DFT results

Q: What does DFT (PBEsol) give for chalcopyrite MgGeAs2?
A: The second-order elastic constant C44 is 36.26 GPa, the frequency of the highest optical mode at Γ in the computed cell is 288.5 cm⁻¹, the Poisson's ratio from the Hill-averaged bulk and shear moduli is 0.310, the polycrystalline longitudinal sound velocity is 4.661 km s⁻¹, the vt (polycrystal) is 2.445 km s⁻¹ and the θD from the mean sound velocity is 279.7 K.

Task: estimate the PET-OMat-S+D3(BJ) (machine-learned potential) result for α-Bi2SeO5 (space group Aem2, no. 39) (-1.6% biaxial strain in the (100) plane) (remark: without LO-TO splitting).
Answer: top zone-centre optical mode 782 cm⁻¹

Task: estimate the DFT-LDA result for Nb4Cr (space group I4/m).
Answer: computed energy band gap 0.0 eV

Task: estimate the BEEF-vdW result for orthorhombic Ba1 Pb3 Se4 (space group Cmmm, no. 65).
Answer: θD from the mean sound velocity 189.1 K

Task: estimate the DFT (PBEsol) result for full-Heusler MnCo2Al (+1.6% biaxial strain in the (001) plane) (remark: without LO-TO splitting).
Answer: top zone-centre optical mode 357 cm⁻¹

Task: estimate the TM result for Rb2LuGaBr3Cl3 (space group P1) (remark: doubtful: it includes the strain energy of another functional's geometry).
Answer: mixing energy relative to Rb2LuGaBr6 and Rb2LuGaCl6 in the R-3 structure -3.565 meV atom⁻¹

Q: What does r2SCAN meta-GGA give for rhombohedral C1 O1 Zr2 (space group R-3m, no. 166) (at 4 GPa)?
A: The phonon resistivity ρph perpendicular to c at T = 300 K is 12.32 uOhm cm, the phonon-induced electrical resistivity in the c direction at 300 K is 39.46 uOhm cm, the λep is 0.468 and the electron mean free path λ (300 K) is 7.805 nm.

Task: estimate the r2SCAN meta-GGA result for orthorhombic Al1 Ga3 N2 Sb2 (space group Cmm2, no. 35) (on the lattice of Ga3AlN2As2).
Answer: average DOS within approximately ±0.2 eV of the Fermi level 0.293 states/eV per atom

Q: What does r2SCAN+D3(BJ)-ATM give for tetragonal Be1 Te1 (space group P4_2/mnm, no. 136)?
A: The formation enthalpy is -0.4 eV/atom.

Task: estimate the HSE06 hybrid DFT result for orthorhombic Ga1 In1 Sb2 Te6 (space group Imm2, no. 44).
Answer: volume per atom 30 Å³/atom

Q: What does HSE06+D3(BJ) give for triclinic Al1 Cl5 H2 (space group P1, no. 1)?
A: The volume per atom is 23 Å³/atom.

Q: What does optB88-vdW give for rhombohedral Br1 N1 Ti1 (space group R-3m, no. 166) (remark: without LO-TO splitting)?
A: The top zone-centre optical mode is 616 cm⁻¹.

Q: What does HISS give for tetragonal Al1 Mo1 Zn2 (space group P4/mmm, no. 123) (remark: without LO-TO splitting)?
A: The top zone-centre optical mode is 340 cm⁻¹.

Task: estimate the r2SCAN+D3(BJ) result for monoclinic H2 I1 Li1 (space group P2_1/m, no. 11).
Answer: formation enthalpy -0.8 eV/atom

Q: What does GW (G0W0 from r2SCAN) give for triclinic B1 Cu2 In1 Se2 Te2 (space group P1, no. 1)?
A: The computed energy band gap is 1.2 eV.

Q: What does HSE06 hybrid DFT give for trigonal Ga1 Ge1 P1 (space group P3m1, no. 156)?
A: The formation enthalpy is -0.3 eV/atom.